Calculations on a Zn substitutional on Ga (site 1 of 4) in ordered MgGa4.5Al0.5 [P4/mmm] (1 in 18) with PBEsol yield an average DOS within approximately ±0.4 eV of the Fermi level of 0.366 states/eV per atom.
Calculations on a (001) slab of AuAg [Pmma] (10.0 Å film) with r2SCAN+rVV10+SOC (remark: doubtful: it includes the strain energy of another functional's geometry) yield a surface energy per unit area of 1.26 J/m2.
With r²SCAN, we obtain for ordered Ag2HgGeTe0.5S1.5Se2 [P1] (remark: doubtful: it includes the strain energy of another functional's geometry) an energy of mixing ΔE_mix (reference states: Ag2HgGeS2Se2 and Ag2HgGeTe2Se2, both in space group C2) of 10.78 meV atom⁻¹.
With HSE06, we obtain for a (010) slab of BaCaCdPAs [Cmc21] (8.6 Å film) a computed lowest direct band-gap energy E_dir of 1.073 eV.
With PBEsol, we obtain for neutral interstitial Ca in Ca6Sn2NF [Fm-3m] (30-atom cell) (remark: doubtful: the moment doesn't fit the electron count, so bands are partly filled on this k-mesh) a total spin magnetic moment of the cell of 1.548 μB and a highest spin moment of any atom of 0.154 μB.
With AM05, we obtain for a Ge substitutional on O (site 2 of 3) in theta-aluminum oxide (1 in 36) a total spin magnetic moment of the cell of 2.001 μB and a highest spin moment of any atom of 0.666 μB.
Calculations on Pd8SnSb2 [C2/m] with PBEsol (remark: without LO-TO splitting) yield a highest Γ-point phonon frequency of 214 cm⁻¹.
With r2SCAN+D3(BJ), we obtain for a Te substitutional on Se (site 2 of 4) in TiHf2TaSe8 [P2/m] (1 in 16) an average DOS within approximately ±0.4 eV of the Fermi level of 0.341 states/eV per atom.
With r²SCAN, we obtain for a Cl substitutional on S (site 3 of 3) in ordered CdS0.6Te0.4 [Cm] (1 in 9) an a of 14.51 Å, a cell length b of 4.407 Å, a lattice parameter c of 10.71 Å, an average distance from the dopant site to its 4 nearest neighbors of 2.827 Å and a per-atom volume change ΔV/V_0 of 2.161 %.
Calculations on a Na substitutional on Sn in Ti3Sn [Pm-3m] (1 in 8) with optB88-vdW yield an average DOS within approximately ±0.4 eV of the Fermi level of 1.438 states/eV per atom.
Calculations on Sr2Cu2OSeF2 [P4mm] with HSE06 (remark: doubtful) yield a directional harmonic mean hole mass ⟨1/m_h*⟩⁻¹ of 0.982 m0.
Calculations on a (100) slab of double perovskite Sr2CuOsO6 (5.3 Å film) with SevenNet-0 (machine-learned potential) yield a surface energy per unit area of 0.49 J/m2.
With SCAN, we obtain for a neutral interstitial Ne atom in BaOsTeO6 [P312] (27-atom cell, from the pure elements) (remark: doubtful: it includes the strain energy of another functional's geometry) a defect formation energy of 0.67 eV.
With PBEsol, we obtain for ordered In0.5Ga0.5As0.5Sb0.5 [P3m1] a bulk modulus B_0 of 53 GPa.
Calculations on a vanadium substitutional on Ta in A15 Ta3Au (1 in 24) with PBEsol yield an average DOS within approximately ±0.4 eV of the Fermi level of 1.100 states/eV per atom, a spin polarization ratio near the Fermi energy of 1.63 %, a total spin magnetic moment of the cell of 2.035 μB and a highest spin moment of any atom of 0.652 μB.
Calculations on As substituting for Se (site 4 of 8) in Cd4HgZn3Se8 [P3m1] (1 in 24) with r2SCAN+D3(BJ)-ATM yield a substitutional energy of 2.20 eV.
Calculations on YbNi4B [P6/mmm] with PBEsol yield an a of 4.908 Å and a lattice parameter c of 6.815 Å. Experiment gives it a = 4.938 Å (298 K).
With r2SCAN+SOC, we obtain for the (110) surface of Mg2La8In [C2/m] (10.4 Å film) an average DOS within approximately ±0.2 eV of the Fermi level of 1.323 states/eV per atom.
Calculations on a (110) slab of bcc iron [Im-3m] (9.9 Å film) with LDA yield a surface energy per unit area of 3.19 J/m2. Experimentally, Fe (Im-3m) has a mean surface energy of 2.1 J/m² (generally measured just below the melting point).
With HSE06, we obtain for a neutral O interstitial in CaH2ZnSiO5 [Cc] (40-atom cell) a computed largest gap near E_F of 5.587 eV and a computed HOMO-LUMO gap of 5.587 eV.
With r²SCAN, we obtain for a Mo substitutional on W (next to 8 Nb) in ordered Ta0.25Nb0.75W [Pmmm] (6.25% Mo) an average DOS within approximately ±0.4 eV of the Fermi level of 0.745 states/eV per atom.
Calculations on an Al substitutional on Sn (next to 3 Si and 1 Sn) in Sn3Ge2Si7 [Cm] (16.7% Al) with MS-B86bl yield an average DOS within approximately ±0.4 eV of the Fermi level of 0.111 states/eV per atom.
Calculations on a (001) slab of RhSb [Pnma] (9.5 Å film) with PBEsol yield a computed bandgap energy of 0.00 eV.
With r²SCAN, we obtain for the (010) surface of HfGeSi2O8 [Cmm2] (9.5 Å film) an ionisation energy of 7.10 eV.
With OFR2, we obtain for a Sb substitutional on Sn (4-fold site) in Ru3Sn7 [Im-3m] (1 in 28) (remark: doubtful: it includes the strain energy of another functional's geometry) a substitutional energy of -0.19 eV.
Calculations on a Zn substitutional on Pd (5-fold site) in Ca2Pd3AgSb4 [C222] (1 in 9) with PBEsol yield a substitutional energy of 1.00 eV.
Calculations on Y7Sc7Te2Se12 [P1] (close pair) with TM yield an average DOS within approximately ±0.4 eV of the Fermi level of 0.570 states/eV per atom.
Calculations on the (101) surface of Ag3Te2 [P-421m] (8.3 Å film) with HSE03 yield an average DOS within approximately ±0.2 eV of the Fermi level of 0.489 states/eV per atom.
With HSEsol, we obtain for Co2ZnGe [P4/mmm] a computed bandgap energy of 0.00 eV.
With PBEsol, we obtain for Ga5ScN6 [C2/m] a computed bandgap energy of 1.63 eV.
With r2SCAN+D3(BJ)-ATM, we obtain for a neutral Al-site vacancy in NbAlC [P4/nmm] (48-atom cell, from the pure elements) a defect formation energy of 0.40 eV.
Calculations on a (11-20) slab of ordered Cd0.75Hg0.25S0.5Te0.5 [P3m1] (4.4 Å film) with BEEF-vdW yield a computed lowest direct band-gap energy E_dir of 2.037 eV.